Computed values

Crystal  Symmetry  System  Theory  Remark  Surface energy [J/m2]
CdSiN$_{2}$(210) surface  No. 33  -  r2SCAN+rVV10  -  2.05
Cu3Al2W2O12  Pn-3  (100) surface  r2SCAN+U  may be polar  1.53
TiTaO$_{4}$(100) surface  No. 109  -  r2SCAN  -  0.86
TaPt3  Pmmn  (001) surface  r2SCAN  -  1.95
NaSrCaSiO$_{4}$F(101) surface  No. 69  -  r2SCAN  -  0.99
SrLaAlO$_{4}$(110) surface  No. 107  -  r2SCAN  -  1.32
La$_{2}$BeGeO$_{6}$(0001) surface  No. 148  -  r2SCAN  -  0.89
CaCdW$_{2}$O$_{8}$(101) surface  No. 82  -  r2SCAN  -  0.65
3R-AgScO$_{2}$(01$\bar{1}$2) surface  -  -  r2SCAN  -  0.85
Sc$_{4}$Cu$_{7}$Be(20$\bar{2}$1) surface  No. 164  -  r2SCAN  -  1.66
chalcopyrite CuGaS$_{2}$(101) surface  No. 122  -  r2SCAN  -  0.59
ThHf$_{2}$N$_{2}$(0001) surface  No. 166  -  r2SCAN  -  2.04
Y$_{4}$GaN$_{3}$(0001) surface  No. 194  -  r2SCAN  -  1.64
ZnGa2SiAs4  I-42m  (110) surface  r2SCAN+rVV10  -  0.90
W2Cr3Ga  P-3m1  (0001) surface  r2SCAN  -  2.75
HgBe$_{3}$I$_{6}$(21$\bar{3}$1) surface  No. 148  -  r2SCAN+rVV10  -  0.22
ReSiP  P3m1  (01-11) surface  r2SCAN  may be polar  1.86
Tb$_{5}$Ag$_{2}$Sb(001) surface  No. 33  -  r2SCAN+rVV10  -  1.25
Ta2NiOs2Rh  Pmma  (013) surface, no spin  PBEsol  -  2.86
Hf$_{3}$In$_{2}$C$_{2}$(0001) surface  No. 164  -  PBEsol  -  0.75
Al$_{4}$GeSb$_{2}$Te(102) surface  No. 121  -  r2SCAN+rVV10  -  0.79
SrCu9Al4  I4/mcm  (111) surface  r2SCAN  -  1.51
Zr$_{3}$FeSb$_{3}$(130) surface  No. 36  -  r2SCAN  -  0.90
ScNi$_{3}$(10$\bar{1}$1) surface  No. 166  -  r2SCAN  -  2.15
rosiaite-type SrSb$_{2}$O$_{6}$(2$\bar{1}$$\bar{1}$2) surface  -  -  r2SCAN+rVV10  -  1.22
Zn$_{4}$O(SeO$_{4}$)$_{3}$(100) surface  No. 219  -  r2SCAN  -  0.52
epsilon-Cu$_{3}$Sb(001) surface  -  -  r2SCAN  -  0.35
RhIr$_{3}$Si$_{2}$(001) surface  No. 115  -  r2SCAN  -  2.24
SrAlGeH(01$\bar{1}$2) surface  No. 156  -  r2SCAN  may be polar  0.95
AgCuZnSiS4  Pna21  (100) surface  r2SCAN  -  0.31
La7Pt20B8  I4/mmm  (118) surface  r2SCAN  -  1.31
Ba$_{4}$Zn$_{5}$As$_{4}$O$_{3}$(100) surface  No. 53  another cut  r2SCAN  may be polar  1.30